| crystal | case | functional | remark | optical permittivity normal to (001) |
|---|---|---|---|---|
| bulk t-BaTiO<sub>3</sub> (P4mm) | at -2.2% biaxial strain in its (001) plane | PBEsol on r²SCAN+rVV10 geometries | not checked against measurements | 5.24 |